Calculated properties

Task: estimate the r2SCAN result for Li3Fe3Te2O12 (No. 1).
Answer: EFM − E_min (minimum over collinear and non-collinear orders) 122 meV per magnetic atom

Task: estimate the r2SCAN result for Mn6Fe3Se10 (C222).
Answer: EFM − E_min (minimum over collinear and non-collinear orders) 218 meV per magnetic atom

Task: estimate the r²SCAN+U result for LaCrO3 (No. 167).
Answer: EFM − E_min (minimum over collinear and non-collinear orders) 68 meV per magnetic atom

Q: What does r2SCAN give for Mn3Fe2WO9 (P63cm)?
A: The EFM − E_min (minimum over collinear and non-collinear orders) is 150 meV per magnetic atom.

Q: What does r²SCAN+U give for MgMnFe4O8 (No. 12)?
A: The EFM − E_min (minimum over collinear and non-collinear orders) is 265 meV per magnetic atom.

Task: estimate the r2SCAN result for CaFe4Al8 (I4/mmm).
Answer: EFM − E_min (minimum over collinear and non-collinear orders) 0.0 meV per magnetic atom

Task: estimate the r²SCAN+rVV10 result for Li4Cr2TcO7 (P1).
Answer: EFM − E_min (minimum over collinear and non-collinear orders) 119 meV per magnetic atom

Task: estimate the r²SCAN+U result for CrAsO4 (No. 109).
Answer: EFM − E_min (minimum over collinear and non-collinear orders) 13 meV per magnetic atom

Task: estimate the r2SCAN result for Mn4PbSb3 (No. 194).
Answer: EFM − E_min (minimum over collinear and non-collinear orders) 0.0 meV per magnetic atom

Q: What does r²SCAN+rVV10 give for Rb2CrP2 (No. 12)?
A: The EFM − E_min (minimum over collinear and non-collinear orders) is 31 meV per magnetic atom.